Computed values

LAK with a full core hole on r2SCAN geometries gives an O atom (neighbours In at 2.07 Å (which has 5 O), In at 2.11 Å (5 O), In at 2.14 Å (6 O)) in amorphous form of In$_{2}$O$_{3}$ (defect-free, quenched sample 3, 1 eV broadening, energy scale calibrated to ZnO's measured peak) (remark: not checked against measurements; a learned potential made the glass) a σ$_{peak}$ (O K-edge absorption, 1st of 3 peaks) of 0.82 Mb, an absolute height of the 2nd of 3 peaks in the oxygen K-edge absorption spectrum of 0.67 Mb and an oxygen K-edge X-ray absorption cross section at peak 3 of 3 of 0.70 Mb.
r2SCAN+rVV10 gives ZrO$_{2}$ (polar orthorhombic, No. 29) doped with Y and Ta on 12.5% and 12.5% of the cation sites respectively (stress-free, one quasi-random Zr24Y4Ta4O64 cell, lowest unconstrained path found for polarization reversal in 32 formula units) (remark: not checked against measurements) a polarization switching barrier of 17.8 meV per formula unit.
r2SCAN gives Mo replacing Ti at the metal-centered coherent twin boundary (cations on the twin plane), (111), in TiN (space group Fm$\bar{3}$m, #225) (remark: not checked against measurements; the reference site may not be converged) an E$_{seg}$ at the site nearest the fault plane, negative for binding of -0.491 eV and a change in fault energy per 1% of sites, estimated for a dilute random solid solution of -8.0 mJ/m².
ωB97M-V//r2SCAN+rVV10 gives the reaction SiH4(g) + H* → SiH3* + H2(g) (exchange with a surface group; the molecule's H atom bonds to the surface group's H atom, and the rest of the molecule stays on the surface) at a surface N adatom on H-passivated AlN(0001) (2×2) surface with N adatoms (1.00 nm² cell) (remark: not checked against measurements; the product isn't quite the equation's) an E(adsorbed products) − E(separated reactants), before desorption of 2.31 eV.
r2SCAN gives BePd$_{2}$ (space group I4/mmm, #139) (r2SCAN structure) a resistivity–mean free path product for transport along a, constant-λ approximation of 8.67 ×10⁻¹⁶ Ω m², a ρλ along the c axis at constant λ of 10.0 ×10⁻¹⁶ Ω m² and a ρ·λ (constant-MFP model, with ρ taken as 3/Tr σ) of 9.08 ×10⁻¹⁶ Ω m².
r2SCAN+rVV10 gives the etch step *IrCl2 + *Cl → IrCl3(g) (the Ir is an adatom, and takes Cl from the terrace) on Ir(111) bearing 5.9 terrace Cl per nm² (1.02 nm² cell) (remark: not checked against measurements) a ΔE$_{rxn}$ before desorption of the products of -0.22 eV and a reaction energy to the adsorbed product in its most stable configuration found of -0.32 eV.
PBE0-D3(BJ)//ωB97X-D3(BJ) gives the gas-phase dissociation Ir(acac)(chd) → Ir(chd) + acac (acac: acetylacetonato, chd: 1,3-cyclohexadiene) (remark: not checked against measurements) a dissociation energy at 0 K of 5.15 eV.
r2SCAN predicts that hcp Ru(10-10) with a flat, clean surface (cut with its top layer 1.56 Å above the next, primitive surface cell) has a change in the topmost interlayer distance, relative to its unrelaxed value of -10.4 %.
transition-state theory on optB88-vdW//r2SCAN+rVV10 gives the reaction MoOCl4 → MoOCl3* + Cl* at a full inhibitor layer of acetic acid (bound by AcOH → C2H3O* + O* + ½ H2; 3.9 per nm²) on clean Mo(110) (1.54 nm² cell, gas at 10 Pa) (remark: not checked against measurements; from a constrained structure, not a true saddle; other bonds change too; with estimated vibrations) a common logarithm of the rate coefficient for the reverse process (per second) at 400 °C of 3.3.
rev-vdW-DF2 gives H$_{2}$ dissociation (H$_{2}$* → 2 H*) on Rh(111) with 2.5 preadsorbed Cp ligands per nm² (1.57 nm² cell) (remark: not checked against measurements; an adsorbed state may be short-lived) a reaction energy at infinite separation of the adsorbed species of -0.69 eV.
rev-vdW-DF2 gives Ag_Se defect in a free-standing 2H-WSe$_{2}$ monolayer (remark: such values missed their lab check) a (+1/0) thermodynamic transition level above the valence band edge of 0.51 eV, a (+1/0) thermodynamic transition level below the conduction band edge of 1.09 eV, a Fermi-level position of the +1/0 charge-state transition, with the vacuum level as zero of -4.81 eV, a (0/-1) thermodynamic transition level above the valence band edge of 1.49 eV, a (0/-1) thermodynamic transition level below the conduction band edge of 0.11 eV and a Fermi-level position of the 0/-1 charge-state transition, with the vacuum level as zero of -3.82 eV.
r2SCAN-D4//ωB97X-D3(BJ) gives gaseous WClBr (name: bromochlorotungsten) (remark: a ground state's spin is unsure) a relative electronic energy of the triplet (quintet = 0) of 0.67 eV.
r2SCAN predicts that the Si-Al pair ($\mathrm{Si_{Y}}$–$\mathrm{Al_{Y}}$) in bixbyite Y$_{2}$O$_{3}$ (charge -1, C1 symmetry, local vibrational mode: the 2nd highest of 5 found about its light atoms) (remark: its lab check passed, but had no case like this; the structure may be metastable in r2SCAN) has a vibrational frequency in the harmonic approximation of 683 1/cm and a harmonic LVM frequency ω with ³⁰Si instead of ²⁸Si as the defect Si atom of 681 1/cm.
r2SCAN-D4//ωB97X-D3(BJ) predicts that the gas-phase dissociation GeMe3(SiCl3) → GeMe2(SiCl3) + CH3 (remark: not checked against measurements) has a dissociation energy at 0 K of 3.06 eV.
r2SCAN gives an O atom (bonded to 2 Ga and 1 Zn; 3.84 Å from the defect) at interstitial H (charge +1; as a hydroxyl; nearest metals Zn at 2.4 Å, Ga at 2.5 Å, Ga at 2.6 Å, In at 2.8 Å and In at 3.0 Å) in InGaZnO$_{4}$ in a low-density amorphous state at 4.75 g/cm³ (remark: not checked against measurements; a learned potential made the glass; includes a lasting rearrangement of the glass; without the cell's charged background, about 0.2 eV higher per unit of positive charge; with the core hole its sign may differ) an initial-state ΔBE(O 1s) vs. the O mean in the defect-free film of 0.12 eV and an initial-state ΔBE(O 1s) vs. the same atom without the defect of 0.19 eV.
r2SCAN+rVV10 predicts that the band of the rock of CH3 bonded to N (the 3rd highest in wavenumber of 3 such; 4 modes per cell) at the reacting site before the step O-Hf(C5H5)(NMe2)2* → O-HfH(C5H5)(NMe2)* + MeN=CH2 (earlier: HfCp(NMe2)3 binds at O-H and loses NMe2 as HNMe2) on α-cristobalite SiO2(101) with 4.9 single silanols per nm² (1.6 nm² cell) (remark: not checked against measurements) has an infrared band strength per cell for out-of-plane polarisation of 20 km/mol.